At the LAK on r2SCAN geometries level, an In atom (bonded to 5 O at 2.08 to 2.23 Å) in low-density a-InGaZnO4 (ρ = 5.24 g/cm³) (melt-quench model no. 5, without defects) (remark: such values missed their lab check, which had only other elements; a learned potential made the glass) shows a quadrupole coupling C_Q of ¹¹⁵In of 155 MHz.